With r2SCAN with HSE06 band edges, we obtain for Zr-site Al in ZrGe₂O₆ (space group No. 15) an E_ZPL (electron capture, initial charge 0) of 4.44 eV, a reorganization energy for electron capture by the q = 0 defect of 1.40 eV, a ⟨ħω⟩ (e⁻ capture, initial q = 0) of 63 meV, a lower bound on the electron–phonon coupling strength (Huang–Rhys S) for electron capture at defect charge 0 of 22.2, a classical activation energy for non-radiative electron capture by a centre of charge 0 of 1.65 eV and a PL peak position for radiative electron capture by the 0 charge state of 3.04 eV.

With r2SCAN+rVV10 with HSE06 band edges, we obtain for the Se vacancy in Sb₁₆Se₂₁S₃ (space group No. 2) (site 2i at 0.39 0.7 0.71) (remark: further charges may be stable) an E_ZPL (electron capture, initial charge +1) of 0.96 eV, a reorganization energy for electron capture by the q = +1 defect of 0.53 eV, a ⟨ħω⟩ (e⁻ capture, initial q = +1) of 12 meV, a lower bound on the electron–phonon coupling strength (Huang–Rhys S) for electron capture at defect charge +1 of 45.9, a classical activation energy for non-radiative electron capture by a centre of charge +1 of 0.09 eV and a PL peak position for radiative electron capture by the +1 charge state of 0.43 eV.

With r2SCAN+rVV10 with HSE06 band edges, we obtain for a Se self-interstitial in In₂TeSe₂ (space group No. 109) (remark: further charges may be stable) a zero-phonon line (ZPL) for hole capture at q = -2 of 1.92 eV, a lattice relaxation energy for hole capture by the -2 charge state of 0.37 eV, an avg. phonon energy (h⁺ capture at q = -2) of 13 meV, a S (Huang–Rhys, lower bound) for h⁺ capture at q = -2 of 27.7, a classical hole capture barrier (q = -2) of 1.64 eV and a PL band maximum ħω_max for radiative capture of a VBM hole in charge state -2 of 1.55 eV.

Calculations on the F vacancy in BaSr₂GaO₄F (space group No. 140) with r2SCAN with HSE06 band edges yield a zero-phonon line (ZPL) for hole capture at q = 0 of 3.64 eV, a lattice relaxation energy for hole capture by the 0 charge state of 0.96 eV, an avg. phonon energy (h⁺ capture at q = 0) of 41 meV, a S (Huang–Rhys, lower bound) for h⁺ capture at q = 0 of 23.2, a classical hole capture barrier (q = 0) of 1.87 eV and a PL band maximum ħω_max for radiative capture of a VBM hole in charge state 0 of 2.68 eV.